First-principles data

non-crystalline InGaZnO<sub>4</sub>, In atom (bonded to 6 O; 3.22 Å from the defect) at interstitial H (charge -1; as a hydroxyl; nearest metals Ga at 2.4 Å, Ga at 2.4 Å, Zn at 2.6 Å, Zn at 3.1 Å and Zn at 3.1 Å) by r2SCAN (remark: such values missed their lab check, which had only other elements; a learned potential made the glass; metals trap two of the electrons, and in HSE06 such forms are almost never as stable as charge +1; includes a lasting rearrangement of the glass; the sign means little, as η is near 1) -> indium-115 quadrupolar coupling C_Q 162 MHz, quadrupole asymmetry parameter η 0.92